DFT results

formula & system & method & remark & reaction energy relative to isolated adsorbed species, without coadsorbate interactions [eV] \\
\hline
conversion of C$_6$H$_6$* and O* to OH* and cyclic CCHCHCHCHCH* on rhodium (100) & - & rev-vdW-DF2 & not checked against measurements & 0.88 \\
reaction Al(C2H5)2(acac)* → Al(C2H5)(acac)* + C2H5* on Al/Cu-terminated θ-CuAl2(101) & acac: acetylacetonate & RPBE//rev-vdW-DF2 & this method puts whole depositions too far uphill & -0.62 \\
reaction Al(Cp)* → Al* + (Cp)* on Al/Cu-terminated η2-CuAl(001) (axes b < c < a) & - & r2SCAN+rVV10//rev-vdW-DF2 & this method puts whole depositions too far uphill & -0.46 \\
reaction Mo(C6H6)2* + O* → Mo(C6H6)* + cyclo[CH(O)CHCHCHCHCH]* on Mo(321) & - & optB88-vdW//rev-vdW-DF2 & this method puts whole depositions too far uphill; an adsorbate's ring lies on the surface, and has nearly left its metal & 0.90 \\